DFT results

Calculations on Cd₄S₂SeTe (P3m1) with LDA yield a formation energy from the elements of -0.53 eV per atom. Calculations on SnSSe (P3m1) with PBE+D3(BJ) yield a hole effective mass (harmonic mean over directions) of 0.613 m0.